DFT results

N on O's site near the interface of amorphous Al2O3 on amorphous InGa3Zn2O8, 6.3 Å into the amorphous InGa3Zn2O8 from interface 1, at a site bonded to 1 Ga + 2 In + 1 Zn by HISS (remark: one site in one model; includes a wider rearrangement of the stack; not converged with the cell's size; its depth differs with its charge; the same calculation in HSE06 missed its lab check) => Hubbard U of the defect level, U_eff, with q = +1 as the middle charge state -0.01 eV
interstitial O2 in amorphous In-Zn-O (In:Zn = 1:1), at a site beside a void where it rests at charge 0 as a triplet O2 molecule, with O bonded to no metal, and O bonded to In at 2.41 Å, In at 2.62 Å by DFT-HSE06 (remark: a learned potential made the glass; not checked against measurements, and a related check on crystals missed; one site in one model) => effective correlation energy U 0.89 eV
interstitial oxygen near the interface between amorphous Al2O3 and the underlying amorphous SiO2, 2.0 Å deep in the amorphous Al2O3 measured from interface #1, number of Al bonds 3 for charge +2 e and 4 for charge -2 e by DFT-HSE06 (remark: one site in one model; includes a wider rearrangement of the stack; the defect moves or rebonds away from this site; not converged with the cell's size; this method missed its lab check) => Hubbard U of the defect level, U_eff, with q = +1 as the middle charge state 1.63 eV, Hubbard U of the defect level, U_eff, with q = 0 as the middle charge state 0.48 eV
interstitial O2 in amorphous Ga-Zn-O (Ga:Zn = 1:1), located by a void, where at net charge 0 it sits as triplet molecular O2, one end forming a 2.33 Å Zn–O bond and the other O free of metal bonds by DD-PBE0 (remark: a learned potential made the glass; not checked against measurements, and a related check on crystals missed; one site in one model; includes a lasting rearrangement of the glass) => effective correlation energy U 0.60 eV
interstitial oxygen near the interface between amorphous HfO2 and the underlying amorphous InGaZnO4, d = 6.9 Å from interface 2 (a-InGaZnO4 side), In_1O_1Zn_1 neighbour shell at q = 0, Ga_1Zn_3 at q = -2 by HISS (remark: one site in one model; includes a wider rearrangement of the stack; the defect moves or rebonds away from this site; not converged with the cell's size; its depth differs with its charge; the same calculation in HSE06 missed its lab check) => Hubbard U of the defect level, U_eff, with q = -1 as the middle charge state -1.48 eV
interstitial H near the interface of Al2O3 on In-terminated InAs(001), 2.1 Å into the InAs from interface 2, the lower cation-terminated (001) face of InAs against Al2O3, bonded to 1 As at charge +1, bonded to 1 In at charge -1 by DFT-HSE06 (remark: one site in one model; includes a wider rearrangement of the stack; not converged with the cell's size; a charge may be bound only by the small cell; this method missed its lab check) => Hubbard U of the defect level, U_eff, with q = 0 as the middle charge state -0.69 eV
H interstitial near the Si2N2O–Si(001) interface, 0.4 Å deep in the amorphous Si2N2O measured from interface #2, number of N bonds 1 for charge +1 e and 1 for charge -1 e by DFT-HSE06 (remark: one site in one model; the H stays a proton, with its electrons on the stack's own atoms; this method missed its lab check) => Hubbard U of the defect level, U_eff, with q = 0 as the middle charge state -0.93 eV
interstitial Fe near the interface of SiO2 on Si(001) (model 2), 1.5 Å into the Si from interface 1, bonded to 4 O at charge +2, bonded to 6 Si at charge -2 by DFT-r2SCAN (remark: one site in one model; includes a wider rearrangement of the stack; its rebonding leaves an atom further out short of a bond; the defect moves or rebonds away from this site) => Hubbard U of the defect level, U_eff, with q = -1 as the middle charge state 0.13 eV